Computed values

Ba1 Co1 Ga4 in #51 | r²SCAN | number of electrons in occupied 4p states per Ga atom 2.2 | occupied Ga 4p band center relative to the Fermi level -3.26 eV
Sr2Bi2O2Se3 in C2/m | r²SCAN | electron band mass 0.37 m₀
F4 Hg2 Pd1 in #71 | r²SCAN+rVV10 | mean Hg Bader volume 23.5 Å3 | mean Pd Bader volume 21.0 Å3 | mean F Bader volume 13.1 Å3
Ba1 Mg1 Sr4 in #123 | r²SCAN | interband imaginary permittivity ε″ at 0.5 eV 45 | interband imaginary permittivity ε″ at 0.75 eV 27 | interband imaginary permittivity ε″ at 1 eV 22 | interband imaginary permittivity ε″ at 1.25 eV 18 | interband imaginary permittivity ε″ at 1.5 eV 13 | interband imaginary permittivity ε″ at 2 eV 6.6
Au1 Ga2 Ni3 in #123 | r²SCAN (remark: metallic, and in good metals electrons carry most of the heat) | B/G ratio 3.85 | longitudinal speed of sound 4.62 km s⁻¹ | speed of sound (transverse waves) 2.03 km s⁻¹ | average elastic wave velocity vm 2.29 km s⁻¹ | Debye temperature TD 293 K | amorphous limit of the lattice thermal conductivity 0.89 W m⁻¹ K⁻¹
Gd2US5 in Pnma | r²SCAN | electric field gradient (EFG) Vzz at gadolinium nuclei 8.12 ×10²¹ V/m² | asymmetry parameter η of the Gd EFG tensor 0.77 | absolute value of the nuclear quadrupole coupling constant of gadolinium 249 MHz | highest-frequency Gd NQR line 136 MHz
C18H17N3S2 in #4 | r²SCAN+rVV10 | average partial charge on carbon by Bader partitioning 0.07 e | average partial charge on hydrogen by Bader partitioning 0.09 e | average partial charge on nitrogen by Bader partitioning -1.01 e | average partial charge on sulfur by Bader partitioning 0.10 e
Dy1 Ge2 Mn2 in #139 | r²SCAN | electric field gradient (EFG) Vzz at manganese nuclei -0.16 ×10²¹ V/m² | asymmetry parameter η of the Mn EFG tensor 0.57 | absolute value of the nuclear quadrupole coupling constant of manganese 1.31 MHz | highest-frequency Mn NQR line 0.372 MHz | electric field gradient (EFG) Vzz at germanium nuclei 9.08 ×10²¹ V/m² | asymmetry parameter η of the Ge EFG tensor 0.00
PdGa6Al in C2/m | r²SCAN | hyperbolic spectral bandwidth Δ(ħω) 0.00 eV | average imaginary part of the interband relative permittivity (800–2500 nm) 57
Ca2 O1 Sb2 Sr1 Yb1 in #107 | r²SCAN+rVV10 | density of electronic states at εF 0.10 per eV per atom
CuMnTe2 in P-4m2 | r²SCAN+rVV10 | density of electronic states at εF 0.38 per eV per atom
Cs1 Na1 O8 Tc2 in #166 | r²SCAN shifted to the HSE06 gap | optical absorption edge at 1 μm⁻¹ (direct transitions only) 5.00 eV | calculated excess of the optical onset over the energy gap 0.03 eV | optical absorption edge at 10 μm⁻¹ (direct transitions only) 5.03 eV | absorption coefficient at 589 nm from direct transitions 0.00 per μm | η_max of an ideal 0.5 μm thick solar cell (direct transitions only) 0.0 %